When Co(CO)2(NO)* dissociation into Co(CO)2* and NO* on Co(0001) is calculated with r2SCAN+rVV10//rev-vdW-DF2 (remark: the same calculation in rev-vdW-DF2 missed its lab check; a ligand is bound by another atom than usual; the top lies below the separated reactants or products), the ETS − EIS, with the adsorbed reactant as initial state is 0.01 eV.
When the band of the C-H stretch of CH2 bonded to C and two Ru (the lower in wavenumber of 2 such; 2 modes per cell) at the reacting site after the step Et* → CH2=CH2* + H* (earlier: Et is adsorbed alone) on pristine Ru(0001) slab (lateral cell size 1.0 nm²) is calculated with r2SCAN+rVV10 (remark: such values missed their lab check in r2SCAN+rVV10; the product may have lower forms), the harmonic band position averaged over modes with intensities as weights is 2495 cm-1, the band position with Morse anharmonic correction is 2363 cm-1 and the harmonic wavenumber with deuterium substituted for hydrogen is 1832 cm-1.